Computed values

In4Ni2MgCa (Amm2), (010) surface, 10.5 Å slab by r²SCAN+rVV10 -> calculated VBM–CBM gap 0.00 eV
ordered Ca3Ga0.5Al0.5, (100)-oriented slab, film thickness ca. 13 Å, Miller indices {110} referred to the underlying tetragonal lattice by HSE06 -> calculated VBM–CBM gap 0.00 eV
Al3NiCo (Imm2), (010) surface, 7.3 Å slab by PBEsol -> calculated VBM–CBM gap 0.00 eV
Al4CoRh5 (P4/mmm), (110) surface, 8.3 Å slab by HSE06 -> calculated VBM–CBM gap 0.00 eV
Bi2Sb2Te3 (R-3m), (11-20) surface, 10.9 Å slab by LDA -> calculated VBM–CBM gap 0.00 eV
Ag4TeSe5 (I4/m), (110) surface, 6.2 Å film by r²SCAN+SOC -> calculated VBM–CBM gap 0.00 eV
Ga3Al2PAs4 (Cm), (010) surface, 4.0 Å film by HISS+SOC -> calculated VBM–CBM gap 2.72 eV
SnPd5 (Cmme) by BEEF-vdW -> calculated VBM–CBM gap 0.00 eV
ordered Mg0.25Cd0.5Zn0.25Te (P-42m) by HSE06 -> calculated VBM–CBM gap 2.00 eV
AlCuRhSc (F-43m), (110) surface, 10.9 Å slab by HSE06 -> calculated VBM–CBM gap 0.00 eV
InTl4Br5 (I4/m), (100) surface, 20.7 Å slab by HSE06 -> calculated VBM–CBM gap 2.83 eV
KBr2 (C2/m), (010) surface, 4.9 Å slab by HSE06 -> calculated VBM–CBM gap 3.52 eV
GaZnAg3Mg (P21/m), (100) surface, 14.8 Å slab by WC -> calculated VBM–CBM gap 0.00 eV
ordered Mg0.5Cd1.5TaPd9 (I4mm) by r2SCAN -> calculated VBM–CBM gap 0.00 eV
BiNiO4 (I41md) by HISS (remark: doubtful) -> calculated VBM–CBM gap 1.66 eV
CuTaGe (Pnma) by HSE06 -> calculated VBM–CBM gap 0.00 eV
ZnTl2SiTe4 (I-42m), (100) surface, 4.2 Å slab by PBEsol -> calculated VBM–CBM gap 0.81 eV
ordered PtS0.75Se1.25 (Cm), nanosheet, 1L by HSE06+D3 -> calculated VBM–CBM gap 2.14 eV
In4GaP5 (I-4m2), (100) surface, 4.1 Å film by HSEsol -> calculated VBM–CBM gap 2.18 eV; vs measured: bulk Ga0.2In0.8P (alloy, F-43m): band gap 1.54 eV (single crystal, 300 K, direct, absorption)
BiCa (P63/mmc), (10-10) surface, 4.2 Å slab by HSE06 (remark: doubtful) -> calculated VBM–CBM gap 0.50 eV
Ni5Mn2Fe5 (C2/m) by HSE06 -> calculated VBM–CBM gap 0.00 eV
Rb2TeCl4Br2 (I4/mmm) by HSE06 -> calculated VBM–CBM gap 2.97 eV
ScIn3GaN5 (Imm2), (100) surface, 3.4 Å film by HISS (remark: doubtful: the cells may differ in a second way, such as a distortion that only some of them made, so their differences needn't come from the stated change) -> calculated VBM–CBM gap 2.43 eV
NiIr4Ru4 (I4/mmm) by HSE12s -> calculated VBM–CBM gap 0.00 eV
TiHfGe (I4/mmm), (001) surface, 14.7 Å slab by PBEsol+DMFT -> calculated VBM–CBM gap 0.00 eV
9R copper by HSEsol -> calculated VBM–CBM gap 0.00 eV; vs measured: Cu (phase not stated): band gap 0 eV (a metal, no gap)
CsRb3Se12 (P1) by HSEsol -> calculated VBM–CBM gap 1.89 eV
CoTaZrSi2 (I-4m2), (100) surface, 7.5 Å slab by HSE12s -> calculated VBM–CBM gap 0.00 eV
Cs4Ca2Cl4IBr3 (Amm2) by PBE0 -> calculated VBM–CBM gap 6.17 eV
Au3La3As2PH3 (R3) by vdW-DF2 -> calculated VBM–CBM gap 0.96 eV
HfCu2Mg2SiO8 (C2/m) by HSE06 -> calculated VBM–CBM gap 2.53 eV
GaIrGe2 (Cmcm) by BLYP -> calculated VBM–CBM gap 0.00 eV